Simulation summary

## calcium rhodium palladium boride (CaRh2PdB) (P4/mmm)
r²SCAN results
elastic constant C11: 303 GPa
elastic constant C12: 99.9 GPa
elastic constant C13: 84.8 GPa
elastic constant C33: 274 GPa
elastic constant C44: 45.2 GPa
elastic constant C66: 69.6 GPa